Calculated properties

GaPaV<sub>2</sub>O<sub>8</sub> [Cmmm, #65] / r2SCAN / gallium electric field gradient (V<sub>zz</sub>): -0.73 ×10²¹ V/m² / (V<sub>xx</sub> − V<sub>yy</sub>)/V<sub>zz</sub> at the Ga site: 0.60 / absolute value of eQV_zz/h at the gallium nucleus: 3.02 MHz / frequency of the uppermost Ga NQR line: 1.60 MHz / vanadium electric field gradient (V<sub>zz</sub>): 1.49 ×10²¹ V/m² / (V<sub>xx</sub> − V<sub>yy</sub>)/V<sub>zz</sub> at the V site: 0.73
La<sub>6</sub>SnS<sub>4</sub> [Cmcm, #63] / r2SCAN+rVV10 / tin electric field gradient (V<sub>zz</sub>): -10.2 ×10²¹ V/m² / (V<sub>xx</sub> − V<sub>yy</sub>)/V<sub>zz</sub> at the Sn site: 0.04
Ca<sub>2</sub>Pd<sub>4</sub>AuSb<sub>3</sub> [P-4m2, #115] / r2SCAN / calcium electric field gradient (V<sub>zz</sub>): 0.62 ×10²¹ V/m² / (V<sub>xx</sub> − V<sub>yy</sub>)/V<sub>zz</sub> at the Ca site: 0.28 / absolute value of eQV_zz/h at the calcium nucleus: 0.607 MHz / frequency of the uppermost Ca NQR line: 0.129 MHz
Sr<sub>2</sub>Rh<sub>3</sub>O<sub>8</sub> [C2/m, #12] / r2SCAN / strontium electric field gradient (V<sub>zz</sub>): -6.68 ×10²¹ V/m² / (V<sub>xx</sub> − V<sub>yy</sub>)/V<sub>zz</sub> at the Sr site: 0.45 / absolute value of eQV_zz/h at the strontium nucleus: 49.3 MHz / frequency of the uppermost Sr NQR line: 8.08 MHz
ScFe<sub>4</sub>B<sub>2</sub> [Cmmm, #65] / r2SCAN / scandium electric field gradient (V<sub>zz</sub>): -2.23 ×10²¹ V/m² / (V<sub>xx</sub> − V<sub>yy</sub>)/V<sub>zz</sub> at the Sc site: 0.08 / absolute value of eQV_zz/h at the scandium nucleus: 11.9 MHz / frequency of the uppermost Sc NQR line: 2.54 MHz / boron electric field gradient (V<sub>zz</sub>): -0.58 ×10²¹ V/m² / (V<sub>xx</sub> − V<sub>yy</sub>)/V<sub>zz</sub> at the B site: 0.23
Na4NiCr3Se8 [R-3m] / r2SCAN / nickel electric field gradient (V<sub>zz</sub>): 0.96 ×10²¹ V/m² / (V<sub>xx</sub> − V<sub>yy</sub>)/V<sub>zz</sub> at the Ni site: 0.00 / absolute value of eQV_zz/h at the nickel nucleus: 3.75 MHz / frequency of the uppermost Ni NQR line: 1.88 MHz / chromium electric field gradient (V<sub>zz</sub>): 0.96 ×10²¹ V/m² / (V<sub>xx</sub> − V<sub>yy</sub>)/V<sub>zz</sub> at the Cr site: 0.51
CeGa<sub>2</sub>Al<sub>2</sub> [I4/mmm, #139] / r2SCAN / gallium electric field gradient (V<sub>zz</sub>): 3.11 ×10²¹ V/m² / (V<sub>xx</sub> − V<sub>yy</sub>)/V<sub>zz</sub> at the Ga site: 0.15 / absolute value of eQV_zz/h at the gallium nucleus: 12.9 MHz / frequency of the uppermost Ga NQR line: 6.46 MHz / aluminum electric field gradient (V<sub>zz</sub>): -1.23 ×10²¹ V/m² / (V<sub>xx</sub> − V<sub>yy</sub>)/V<sub>zz</sub> at the Al site: 0.02
Li<sub>5</sub>BiS<sub>4</sub> [Immm, #71] / r2SCAN / bismuth electric field gradient (V<sub>zz</sub>): -6.75 ×10²¹ V/m² / (V<sub>xx</sub> − V<sub>yy</sub>)/V<sub>zz</sub> at the Bi site: 0.68 / absolute value of eQV_zz/h at the bismuth nucleus: 68.9 MHz / frequency of the uppermost Bi NQR line: 11.0 MHz
Mn<sub>4</sub>Co<sub>3</sub>Rh [I4/mmm, #139] / r2SCAN / manganese electric field gradient (V<sub>zz</sub>): -0.04 ×10²¹ V/m² / rhodium electric field gradient (V<sub>zz</sub>): 0.68 ×10²¹ V/m² / (V<sub>xx</sub> − V<sub>yy</sub>)/V<sub>zz</sub> at the Rh site: 0.00
YInTe<sub>3</sub> [Ama2, #40] / r2SCAN+rVV10 / yttrium electric field gradient (V<sub>zz</sub>): -1.55 ×10²¹ V/m² / (V<sub>xx</sub> − V<sub>yy</sub>)/V<sub>zz</sub> at the Y site: 0.87 / indium electric field gradient (V<sub>zz</sub>): 4.80 ×10²¹ V/m² / (V<sub>xx</sub> − V<sub>yy</sub>)/V<sub>zz</sub> at the In site: 0.97 / absolute value of eQV_zz/h at the indium nucleus: 89.6 MHz / frequency of the uppermost In NQR line: 13.7 MHz
Bi<sub>3</sub>ReO<sub>8</sub> [I2<sub>1</sub>3, #199] / r2SCAN / bismuth electric field gradient (V<sub>zz</sub>): -40.6 ×10²¹ V/m² / (V<sub>xx</sub> − V<sub>yy</sub>)/V<sub>zz</sub> at the Bi site: 0.68 / absolute value of eQV_zz/h at the bismuth nucleus: 414 MHz / frequency of the uppermost Bi NQR line: 66.4 MHz / rhenium electric field gradient (V<sub>zz</sub>): -3.28 ×10²¹ V/m² / (V<sub>xx</sub> − V<sub>yy</sub>)/V<sub>zz</sub> at the Re site: 0.00
RbTlCaI<sub>4</sub> [I4mm, #107] / r2SCAN+rVV10 / rubidium electric field gradient (V<sub>zz</sub>): -2.25 ×10²¹ V/m² / (V<sub>xx</sub> − V<sub>yy</sub>)/V<sub>zz</sub> at the Rb site: 0.00 / absolute value of eQV_zz/h at the rubidium nucleus: 7.26 MHz / frequency of the uppermost Rb NQR line: 3.63 MHz / thallium electric field gradient (V<sub>zz</sub>): -13.8 ×10²¹ V/m² / (V<sub>xx</sub> − V<sub>yy</sub>)/V<sub>zz</sub> at the Tl site: 0.00
C<sub>8</sub>H<sub>2</sub>Cl<sub>2</sub>O<sub>4</sub>Zn [P2<sub>1</sub>/c, #14] / r2SCAN+rVV10 / zinc electric field gradient (V<sub>zz</sub>): 5.26 ×10²¹ V/m² / (V<sub>xx</sub> − V<sub>yy</sub>)/V<sub>zz</sub> at the Zn site: 0.69 / absolute value of eQV_zz/h at the zinc nucleus: 15.5 MHz / frequency of the uppermost Zn NQR line: 4.33 MHz
L10 FePt [P4/mmm] / r2SCAN / iron electric field gradient (V<sub>zz</sub>): 2.41 ×10²¹ V/m² / (V<sub>xx</sub> − V<sub>yy</sub>)/V<sub>zz</sub> at the Fe site: 0.00
CaAu9Bi2 [P63/mmc] / r2SCAN / calcium electric field gradient (V<sub>zz</sub>): 1.88 ×10²¹ V/m² / (V<sub>xx</sub> − V<sub>yy</sub>)/V<sub>zz</sub> at the Ca site: 0.00 / absolute value of eQV_zz/h at the calcium nucleus: 1.86 MHz / frequency of the uppermost Ca NQR line: 0.398 MHz / bismuth electric field gradient (V<sub>zz</sub>): -4.65 ×10²¹ V/m² / (V<sub>xx</sub> − V<sub>yy</sub>)/V<sub>zz</sub> at the Bi site: 0.00
AgZrO(AsO<sub>4</sub>) [C2/c, #15] / r2SCAN / silver electric field gradient (V<sub>zz</sub>): -9.66 ×10²¹ V/m² / (V<sub>xx</sub> − V<sub>yy</sub>)/V<sub>zz</sub> at the Ag site: 0.78 / zirconium electric field gradient (V<sub>zz</sub>): -17.5 ×10²¹ V/m² / (V<sub>xx</sub> − V<sub>yy</sub>)/V<sub>zz</sub> at the Zr site: 0.26 / absolute value of eQV_zz/h at the zirconium nucleus: 74.6 MHz / frequency of the uppermost Zr NQR line: 22.1 MHz